Calculated properties

When vanadium incorporated on the Hf sublattice in tetragonal HfTiZr2O8 (space group I-42m, no. 121) (site fraction 1/5) is calculated with r²SCAN+D3(BJ), the total magnetic moment per cell is 1 μB and the highest spin moment of any atom is 0.927 μB.

When Ta(Li) (q = 0) (site 1 of 2) in rhombohedral Li2TaNbO6 (space group R3, no. 146) (simulation box of 40 atoms) is calculated with DFT (PBE), the total magnetic moment per cell is 1.997 μB and the highest spin moment of any atom is 0.320 μB.

When Al(Ge) (site 1 of 3) in monoclinic SnGe3Si2N8 (space group Pm, no. 6) (16.7% Al substitution) is calculated with DFT (PBEsol) (remark: doubtful: the moment doesn't fit the electron count, so bands are partly filled on this k-mesh), the total magnetic moment per cell is 0.639 μB and the highest spin moment of any atom is 0.095 μB.

We ran DFT (PBE) on O(Si) in silicon (Si) (site fraction 1/54) (remark: doubtful) and found that its total magnetic moment per cell is 0.248 μB and its highest spin moment of any atom is 0.070 μB.